DFT results

- magnesium oxide, point defect Ge_Mg, charge +2, defect conc. 1E20 cm-3, w/o free-carrier scattering: r²SCAN + T-matrix and Boltzmann transport (remark: this method missed its lab check on dopants that give free carriers; the defect's scattering is probably a little low) reduction in lattice thermal conductivity at 300 K 21 %, extra thermal resistivity at T = 300 K 5.1 m K/kW